{"formula": "orthorhombic antipolar ZrO2 (space group No. 61, Pbca) containing antimony on 18.8% of its cation sites and charge-balancing oxygen vacancies on 4.69% of its O sites", "case": "stress-free, Zr26Sb6O61 SQS supercell, one configuration", "xc": "HSE06 on r²SCAN+rVV10 geometries", "remark": "not checked against measurements; a more distorted form of the stress-free antipolar phase is lower", "E_HOMO − E_HOMO(polar Pca2_1 phase), anion-aligned [eV]": 0.25, "anion-aligned conduction band edge, with the polar Pca21 phase's conduction band edge as zero [eV]": -0.18}
{"formula": "near-interfacial O_i defect in an a-Al2O3/a-InGa3Zn2O8 stack", "case": "6.4 Å into the amorphous InGa3Zn2O8 from interface 2, bonded to 1 O at charge +2, bonded to 1 Ga + 2 In + 1 Zn at charge -2", "xc": "HSE06 hybrid DFT", "remark": "one site in one model", "net spin magnetic moment in charge state +1 [μ_B]": 1, "shortest bond length of the O atom, to O, charge state +1 [Å]": 1.296, "IAO charge of the O atom, charge state +1 [e]": -0.28, "largest local magnetic moment by Hirshfeld analysis, on O, charge state +1 [μ_B]": 0.54}
{"formula": "W(110) (clean surface)", "case": "surface W atom (bonded to 14 W; 2.2 Å below the surface's top heavy atom; one of 16 alike)", "xc": "r²SCAN on r²SCAN+rVV10 geometries", "Bader effective charge of tungsten in the ground state [e]": 0.06, "Bader charge of W with the core hole (hole charge included) [e]": -0.62}
{"formula": "gas-phase dissociative electron attachment e⁻ + Si(O)Me → SiMe + O⁻", "xc": "CCSD(T)//ωB97X-D3(BJ)", "remark": "not checked against measurements", "thermochemical threshold at 0 K [eV]": 4.67}